Simulation summary

At the rev-vdW-DF2//r2SCAN+rVV10 level, the reaction O-H* + ZnEt2 → O-ZnEt* + C2H6 (first ligand exchange) on SiO2(101) (α-cristobalite) with 2.4 trimethylsiloxy groups and 2.4 OH per nm² (in-plane supercell area of 1.63 nm²) (remark: r2SCAN+rVV10 missed its lab check on barriers) shows an activation barrier (from the adsorbed state) of 0.87 eV, a transition-state energy (relative to the separated reactants) of 0.26 eV, a reverse barrier (from the adsorbed products) of 1.74 eV and an overall barrier (largest rise from any state to a later one, desorption included) of 0.87 eV. According to RPBE//r2SCAN+rVV10, the etch step (*Ge)3GeBr + HF(g) → (*Ge)2GeBrF + *GeH (HF breaking the Ge-Ge back bond) on Ge(111), with one Br on each top Ge atom (1.25 nm² cell) (remark: r2SCAN+rVV10 missed its lab check on barriers; a higher saddle may lie on the way; other bonds change too) has an activation barrier (from the adsorbed state) of 2.96 eV, a transition-state energy (relative to the separated reactants) of 2.96 eV and an overall barrier (largest rise from any state to a later one) of 2.96 eV.